β-Ge3N4, under biaxial strain of +3% in the (0001) plane by r2SCAN+D3(BJ) → strain energy per atom 29.52 meV atom⁻¹, mean in-plane stress σ_∥ (positive = tensile) 12.39 GPa
In4Ga2P3As3 (space group Cm), under biaxial strain of -0.5% in the (001) plane by PET-MAD-S 1.6 (machine-learned potential) → mean atomic volume 25.0 Å³/atom
Sr-La compound SrLa (space group Pm-3m) by AM05 → mean atomic volume 42.2 Å³/atom
Si5C7 (space group Amm2), pressure: 0.5 GPa by rev-vdW-DF2 → distance from C to its farthest first-shell neighbor 1.759 angstrom, volume change -1.873 %
gallium indium antimonide GaInSb2 (space group P3m1), +2% (0001) biaxial strain, out-of-plane dimension fixed by LDA → mean NN distance 2.704 angstrom, shortest center-to-vertex distance in the Sb coordination polyhedron 2.656 angstrom, distance from Sb to its farthest first-shell neighbor 2.821 angstrom
Co-Cu-In compound Co2CuIn (space group P3m1) by PBEsol → electronic DOS in a window of about ±0.2 eV centered on the Fermi energy 0.851 states/eV per atom, highest spin moment of any atom 1.790 Bohr magnetons
InGa3Se2S2 (space group P3m1), -1% uniaxial deformation along [11-20] by PBE+D3(BJ) → directionally averaged hole effective mass (harmonic mean) 0.314 mₑ, strain energy per atom 0.675 meV atom⁻¹, σ_uniaxial (tensile > 0) -0.835 GPa
magnesium vanadium fluoride MgV2F10 (space group C2/m) by PBE+U → E_form -3.20 eV/atom